Computed values

[DFT (r2SCAN)] Nb2Mg3O8 (C2/m, no. 12): net magnetic moment μ = 0.00 μB/atom
[DFT (r2SCAN)] Pt2NiTa (Pmmn, no. 59): net magnetic moment μ = 0.00 μB/atom
[hybrid DFT (HSE06)] ordered AgHg1.5Cd0.5GaS4 (P1, no. 1): net magnetic moment μ = 0.00 μB/atom
[r2SCAN+rVV10] BiTaO4 (Pnna): net magnetic moment μ = 0.00 μB/atom